optB88-vdW//rev-vdW-DF2 gives Zn(C2H5)F* dissociation to Zn(C2H5)* + F* at the (111) surface of platinum (remark: the same calculation in rev-vdW-DF2 missed its lab check; the top lies below the separated reactants or products) an activation barrier from the adsorbed reactant of 0.35 eV and an energy of the transition state relative to the gas-phase reactant of -0.88 eV.
optB88-vdW//rev-vdW-DF2 gives the reaction COH* → CO* + H* on Si-terminated HfSi(210) (axes b < c < a) (remark: the same calculation in rev-vdW-DF2 missed its lab check) an activation barrier from the adsorbed reactant of 0.64 eV.
optB88-vdW//rev-vdW-DF2 predicts that the reaction Al(acac)(CH3)2* → Al(acac)(CH3)* + CH3* on Al/Cu-terminated η2-CuAl(001) (axes b < c < a) (acac: acetylacetonate) (remark: the same calculation in rev-vdW-DF2 missed its lab check) has an activation barrier from the adsorbed reactant of 0.36 eV and an energy of the transition state relative to the gas-phase reactant of -2.06 eV.
RPBE//rev-vdW-DF2 predicts that the reaction cyclo[CH(SiI3)CHCHCHCH]* → cyclo[CH(SiI2)CHCHCHCH]* + I* on Si/Ti-terminated C54-TiSi2(131) (axes a < b < c) (remark: close to its periodic image, so may depend on the cell's size; it probably has a faster way to split) has an activation barrier from the adsorbed reactant of 0.18 eV and an energy of the transition state relative to the gas-phase reactant of -0.31 eV.
RPBE//rev-vdW-DF2 gives SiHCl3* → SiCl3* + H* on Cl-precovered, Si-terminated NbSi2(10-12) (9.1 Cl/nm²) (1.53 nm² surface supercell) (remark: the surface itself rearranges; the layer rearranges into a lower form than its reference; an adsorbed state may be short-lived; the layer has a lower arrangement that the search missed; counts from the reactant's rearranged layer; the top may be too high, as its layer is in a higher form than the reactant's; the search may have missed a lower arrangement of the layer; may include a further rebuilding of the surface; the reactant is unbound in this method, so this means little) an activation barrier from the adsorbed reactant of 2.83 eV.
r²SCAN+rVV10//rev-vdW-DF2 gives the reaction MoCp(CO)2(NO)* → Mo(CO)2(NO)* + (Cp)* on Mo(321) precovered with 10.8 NH per nm² (1.67 nm² cell) (remark: the same calculation in rev-vdW-DF2 missed its lab check on clean surfaces' barriers; the surface itself rearranges; an adsorbed state may be short-lived; it may split as it lands; the barrier may be far too high, as the path may not begin at the reactant's lowest pose; only an estimate, as no saddle converged) an activation barrier from the adsorbed reactant of 1.81 eV.
RPBE//rev-vdW-DF2 gives the reaction SiCl2I* → SiCl2* + I* on Si/Ti-terminated Ti5Si3(0001) (remark: the program warned about an electronic state) an activation barrier from the adsorbed reactant of 0.65 eV.
r²SCAN+rVV10//rev-vdW-DF2 predicts that the reaction AlI3* → AlI2* + I* on Al/Ni-terminated NiAl(110) precovered with 7.5 Cl per nm² (0.94 nm² cell) (remark: the same calculation in rev-vdW-DF2 missed its lab check on clean surfaces' barriers; it may split as it lands; the saddle has no imaginary mode on a rigid slab) has an activation barrier from the adsorbed reactant of 0.43 eV.
RPBE//rev-vdW-DF2 predicts that the reaction Rh(acac)(cod)* → Rh(CH3C(O)CHC(CH2)O)(cod)* + H* on Rh(211) precovered with 7.3 CO per nm² (1.78 nm² cell, acac: acetylacetonate, cod: 1,5-cyclooctadiene) (remark: the barrier may be too high, as the path starts above the reactants' lowest state; the reactant is unbound in this method, so this means little) has an activation barrier from the adsorbed reactant of 1.43 eV.
r²SCAN+rVV10//rev-vdW-DF2 gives the reaction Ni(CH2CHCH2)(Cp)* → Ni(CH2CCH2)(Cp)* + H* on Si-terminated NiSi2(111) precovered with 7.8 Cl per nm² (1.15 nm² surface supercell) (remark: the same calculation in rev-vdW-DF2 missed its lab check on clean surfaces' barriers; the surface itself rearranges; the layer rearranges into a higher form than its reference, and a lower one may exist) an activation barrier from the adsorbed reactant of 3.06 eV and an energy of the transition state relative to the gas-phase reactant of 2.33 eV.
RPBE//rev-vdW-DF2 gives the reaction Ni(Me-amd)2* → Ni(CH3NC(CH3)NCH2)(Me-amd)* + H* on Ni/Si-terminated NiSi(111) precovered with 2.6 N(CH3)2 per nm² (1.54 nm² cell, Me-amd: N,N'-dimethylacetamidinate) (remark: the surface itself rearranges; a bond is so stretched that an adsorbate may be little more than its pieces; the layer rearranges into a higher form than its reference, and a lower one may exist; only an estimate, as no saddle converged; the reactant is unbound in this method, so this means little) an activation barrier from the adsorbed reactant of 1.46 eV.
RPBE//rev-vdW-DF2 predicts that MoO2* dissociation to MoO* + O* over Si-precovered, Si-terminated tetragonal MoSi2(112) (16.9 adatoms/nm²) (1.24 nm² surface supercell) (remark: the surface itself rearranges; the layer rearranges into a lower form than its reference; the layer has a lower arrangement that the search missed; the barrier may be far too high, as the path may not begin at the reactant's lowest pose; the saddle has no imaginary mode on a rigid slab; counts from the reactant's rearranged layer) has an activation barrier from the adsorbed reactant of 0.37 eV and a reverse activation barrier from the separately adsorbed products of 0.64 eV.
RPBE//rev-vdW-DF2 gives the reaction AlH3(N(CH3)3)* → AlH2(N(CH3)3)* + H* on Al/Sc-terminated Al3Sc(111) precovered with 5.2 I per nm² (1.16 nm² surface supercell) (remark: the layer rearranges into a higher form than its reference, and a lower one may exist; the reactant is unbound in this method, so this means little) an activation barrier from the adsorbed reactant of 0.11 eV.
r²SCAN+rVV10//rev-vdW-DF2 gives the reaction NH3* → NH2* + H* on Ru(10-15) precovered with 2.4 Me-amd per nm² (1.69 nm² cell, Me-amd: N,N'-dimethylacetamidinate) (remark: the same calculation in rev-vdW-DF2 missed its lab check on clean surfaces' barriers) an activation barrier from the adsorbed reactant of 1.17 eV and a reverse activation barrier from the separately adsorbed products of 1.71 eV.
r²SCAN+rVV10//rev-vdW-DF2 predicts that the reaction Mo(N(CH3)2)2* → Mo(N(CH3)2)* + N(CH3)2* on Si-terminated Mo5Si3(110) (remark: the same calculation in rev-vdW-DF2 missed its lab check) has an activation barrier from the adsorbed reactant of 0.55 eV.
r²SCAN+rVV10//rev-vdW-DF2 predicts that the dissociation of adsorbed SiH3N(CH3)2 into adsorbed SiH2N(CH3)2 and H on F-covered, Si-terminated tetragonal WSi2(112) (14.5 F nm⁻²) (1.24 nm² surface supercell) (remark: the same calculation in rev-vdW-DF2 missed its lab check on clean surfaces' barriers; the surface itself rearranges; the layer rearranges into a higher form than its reference, and a lower one may exist; the layer has a lower arrangement that the search missed; may include a further rebuilding of the surface) has an activation barrier from the adsorbed reactant of 0.94 eV.